| Compound | Symmetry | System | Method | Remark | Surface energy [J/m2] |
|---|---|---|---|---|---|
| rhombohedral indium gallium oxide (InGaO3) | #148 | (0001) facet, 4.7 Å film | SevenNet-0+D3(BJ) (machine-learned potential) | - | 1.4 |
| rock-salt TiN (001) | - | 8.5 Å film | PET-OMat-S (machine-learned potential) | - | 1.1 |
| GeSiO4 | P2/c | (001) surface, 4.7 Å film | MACE-MPA-0 (machine-learned potential) | - | 0.6 |
| orthorhombic manganese iron germanide (Mn2FeGe) | #40 | (100) facet, 4.2 Å film | DFT-LDA | doubtful: it includes the strain energy of another functional's geometry | 2.3 |
| hexagonal BiPd intermetallic | #194 | (11-20) facet, 4.3 Å film | DFT (PBEsol) | - | 0.7 |
| orthorhombic ScCoSn intermetallic | #69 | (110) facet, 4.6 Å film | DFT (PBEsol) | - | 1.2 |
| HfTiGe2Si2 | C2 | (100) surface, 4.3 Å film | DFT (PBEsol) | - | 1.5 |
| Sb4SeTe5 | C2/m | (010) surface, 6.3 Å film | r2SCAN meta-GGA | doubtful: it includes the strain energy of another functional's geometry | 0.4 |
| B1 ScP (001) | - | 10.5 Å film | PW91 | doubtful: it includes the strain energy of another functional's geometry | 0.7 |
| wurtzite CdTe (10-10) | #186 | 8.1 Å film | PBE+D3 | doubtful: it includes the strain energy of another functional's geometry | 0.4 |
| monoclinic Pt2AuAg intermetallic | #12 | (010) facet, 4.2 Å film | DFT-LDA | doubtful: it includes the strain energy of another functional's geometry | 2.3 |
| tetragonal CrAu4 intermetallic | #87 | (110) facet, 13.9 Å film | PET-OMat-S (machine-learned potential) | - | 1.0 |
| orthorhombic cadmium mercury zinc telluride (CdHgZnTe3) | #44 | (010) facet, 9.0 Å film | DFT (PBE) | doubtful: it includes the strain energy of another functional's geometry | 0.2 |
| orthorhombic beryllium zinc oxide (Be3ZnO4) | #38 | (010) facet, 6.8 Å film | DFT (PBE) | - | 2.7 |
| orthorhombic ordered Sn0.5Si0.5O2 (010) | #65 | 12.9 Å film | LAK | doubtful: it includes the strain energy of another functional's geometry | 1.4 |
| rhombohedral zirconium niobium carbide (ZrNbC2) | #166 | (11-20) facet, 6.5 Å film | DFT (PBE) | - | 3.1 |
| orthorhombic W3Ge2Si4 (010) | #42 | 13.9 Å film | rev-vdW-DF2 | doubtful: it includes the strain energy of another functional's geometry | 2.2 |
| La2FeAlO6 | R-3 | (11-20) surface, 11.1 Å film | r2SCAN meta-GGA | not the ground state; doubtful: it includes the strain energy of another functional's geometry | 1.2 |
| TaNbN | P4/nmm | (100) surface, 4.7 Å film | DFT-LDA | doubtful: it includes the strain energy of another functional's geometry | 2.9 |
| FeB-type TiSi | Pnma | (100) surface, 13.1 Å film | DFT (PBE) | - | 2.3 |
| cubic manganese silicide (Mn3Si) | #225 | (110) facet, 7.9 Å film | DFT (PBEsol) | doubtful | 3.0 |
| hexagonal magnesium rhenium nitride (MgReN2) | #194 | (11-20) facet, 4.3 Å film | DFT (PBEsol) | - | 2.0 |
| C54 TiSi2 (010) | #70 | 10.2 Å film | DFT (PBEsol) | doubtful: it includes the strain energy of another functional's geometry | 2.2 |
| orthorhombic Ru2CoAl3 intermetallic | #65 | (100) facet, 4.1 Å film | r2SCAN meta-GGA | - | 2.6 |